Crystal, Space group, Method, Basal-plane ρλ [10⁻¹⁶ Ω m²], out-of-plane (c-axis) ρλ product [10⁻¹⁶ Ω m²]
LaPd2, P6/mmm, GGA-PBEsol, 12.95, 25.09